DFT results

SevenNet-0+D3(BJ) (machine-learned potential) gives Pb on the La site in hexagonal lanthanum oxide (P-3m1) (substitution level 1/18) a substitution energy E_sub of 6.14 eV.
N12 gives tetragonal VMnNi14 (P4/mmm) a density of states within about 0.4 eV of the Fermi energy of 1.512 states/eV per atom, a spin polarisation in the vicinity of the Fermi level of -22.39 % and a largest atomic spin magnetic moment of 2.990 μ_B.
DFT-HSE06 gives monoclinic VFeMo6B8 (Cm) (remark: doubtful: it includes the strain energy of another functional's geometry) a formation energy per atom of -0.52 eV atom⁻¹.
r2SCAN+rVV10 gives orthorhombic BaCo2Ga5 (Immm) a volume of 18.3 Å3/atom.
DFT-r2SCAN predicts that the (11-20) surface of Sc4Cu2ZnAl (R-3m) (9.3 Å film) has a surface energy per unit area of 1.39 J/m2.
DFT-HSE06 predicts that a (010)-oriented surface of orthorhombic cobalt sulfarsenide (CoAsS) (Pmn2_1) (13.6 Å thin film) has a computed energy gap of 0.00 eV. Experiment gives bulk CoAsS (cobaltite, Pca21) a band gap of 0.75 eV (298 K).
rVV10 predicts that an isolated sheet of monoclinic PtV2S6 (C2/m) (1L nanosheet) has an energy of cleavage of 0.48 J/m2.
BEEF-vdW predicts that P on the Te site (next to 5 La and 1 Te) in monoclinic La3NTe3 (C2/m) (16.7% P-doped) (remark: doubtful) has a computed largest energy gap near the Fermi level of 0.649 eV.
WC predicts that a neutral F interstitial defect in orthorhombic scandium(III) telluride (Sc2Te3) (Immm) (45-atom supercell, Te-rich conditions) (remark: doubtful: it includes the strain energy of another functional's geometry) has a ΔEf of -2.73 eV.
mTASK predicts that cubic BaSrIn (110) (F-43m) (11.5 Å thin film) has a computed energy gap of 0.00 eV.
HISS predicts that Na on the Si site in C40 tantalum disilicide (5.56% Na-doped) has a density of states within about 0.4 eV of the Fermi energy of 0.215 states/eV per atom.
rVV10 predicts that an isolated sheet of monoclinic ordered Sb2S0.5Te2.5 (Cm) (1L nanosheet) has a computed energy gap of 0.68 eV.
PBEsol+DMFT gives monoclinic MoPt2S5Te (Cm) a max. long-lived d moment (PM state) of 0.093 μ_B and a maximum equal-time d-shell moment of 1.737 μ_B.
PBEsol+D3(BJ) gives the (110) surface of rock-salt GaN (Fm-3m) (13.4 Å film) a surface energy per unit area of 2.69 J/m2.
PET-OMAD-S (machine-learned potential) predicts that monoclinic Ca3Hg2As3P (Cm) has a K0 of 51 GPa.
DFT-HSE06 predicts that orthorhombic LaRhSn2 (100) (Cmcm) (4.5 Å thin film) (remark: doubtful: it includes the strain energy of another functional's geometry) has a surface energy per unit area of 0.94 J/m2.
DFT-PBEsol gives monoclinic ordered Ba2NBr0.25Cl0.25I0.5 (P2/m) (remark: doubtful: it relaxed to a cell whose proportions differ from the given one's by over 8%) a harmonic mean of the directional hole effective masses of 1.395 m_0 and a formation energy referenced to the R-3m phases of Ba4N2BrI and Ba4N2ClI of 1.713 meV atom⁻¹.
DFT-PBEsol predicts that monoclinic Mn2Ag2AsS6 (C2/m) (remark: not the ground state) has a formation energy per atom of -0.32 eV atom⁻¹.
DFT-r2SCAN gives Ti4Cr3N7 (I4mm) (remark: not the ground state) a density of states within about 0.4 eV of the Fermi energy of 0.326 states/eV per atom, a spin polarisation in the vicinity of the Fermi level of -5.88 % and a largest atomic spin magnetic moment of 2.668 μ_B.
DFT-r2SCAN gives a neutral Zr interstitial in tetragonal ZrPd5As (P4/mmm) (28-atom cell, chemical potentials of the pure elements) a ΔEf of 1.66 eV.
DFT (LDA) gives the (100) surface of TiMo2Al2 (P4/mbm) (13.5 Å film) a WF of 4.45 eV.
r2SCAN-L gives Ga on the Al site in cubic Cu3AlTe4 (P-43m) (substitution level 1/4) (remark: doubtful: it includes the strain energy of another functional's geometry) a substitution energy E_sub of 0.65 eV.
DFT-r2SCAN predicts that a neutral Sc-site vacancy (site 1 of 2) in monoclinic Sc3PdAg3O8 (C2/m) (calculated in a cell of 30 atoms) has an average outward movement of the atoms coordinating the defect site of 0.167 Å and a maximum atomic displacement in the host lattice of 0.304 Å.
DFT-PBEsol predicts that trigonal titanium aluminide (TiAl) (P3m1) has a density of states within about 0.4 eV of the Fermi energy of 0.873 states/eV per atom.
r2SCAN+rVV10 gives orthorhombic Ca2Pd3 (110) (Cmce) (7.0 Å thin film) a density of states within about 0.2 eV of the Fermi energy of 0.387 states/eV per atom.
rMS-RPBEl gives Li2CdSiSe4 (I-42m) a volume of 24.9 Å3/atom.
DFT-PBEsol gives a neutral Nb-site vacancy (site 3 of 3) in orthorhombic Nb5Te (Cmmm) (calculated in a cell of 24 atoms) a density of states within about 0.4 eV of the Fermi energy of 0.887 states/eV per atom.
DFT (LDA) predicts that a neutral Zr vacancy (site 3 of 8) in Zr7As4 (P-1) (44-atom cell, Zr-rich) (remark: doubtful: it includes the strain energy of another functional's geometry) has a ΔEf of 2.85 eV.
DFT-PBEsol gives rhombohedral Ti2Mo5 (R-3m) a volume of 15.3 Å3/atom.
PET-OMat-S+D3(BJ) (machine-learned potential) gives AgAlTe2 (P-4m2) a Hill-averaged shear modulus GH of 13.88 GPa, a Young's modulus (Voigt–Reuss–Hill average) of 38.03 GPa, a c11 of 73.49 GPa, a c12 of 28.57 GPa, a c13 of 42.46 GPa and a c33 of 65.98 GPa.
DFT-r2SCAN predicts that a neutral Li interstitial in TaMo2Si2C5 (P3m1) (40-atom cell, from the pure elements) has a ΔEf of 0.00 eV.
DFT-r2SCAN predicts that monoclinic BaCdCu4O6 (C2/m) has a Ba–neighbour distance averaged over the 8 closest atoms of 2.705 Å and a Cd–neighbour distance averaged over the 8 closest atoms of 2.583 Å.